With r²SCAN on r²SCAN+rVV10 geometries, we obtain for a surface Hf atom (bonded to 4 O, and to N of the adsorbate; 0.6 Å below the adsorbate-free surface's top heavy atom) beside intact adsorbed SiMe3(NMe2) on clean monoclinic HfO2(001) surface (at a coverage of 0.95/nm²) (remark: the surface is metastable, as it has a lower form; a bond of the surface opens) a Bader charge on Hf in the ground state of 2.58 e and a final-state Bader charge of Hf, including the core-hole charge of 2.68 e.